{"formula": "Si (silicon)", "case": "selenium–fluorine complex (Se_Si–Fᵢ), charge 0, spin 1/2, about Cs symmetry, nucleus: Se with 3 Si at 2.41 to 2.42 Å and 1 F at 2.50 Å, part of the defect, 2.42 Å from the atom with the most spin", "xc": "DD-PBE0 on HSE06 geometries", "remark": "probably depends on the cell's size; sensitive to the k-mesh; the isotropic part lacks core polarization", "Fermi contact hyperfine parameter a of ⁷⁷Se [MHz]": 484, "anisotropic ⁷⁷Se hyperfine coupling constant b (A∥ = a + 2b) [MHz]": 20.3}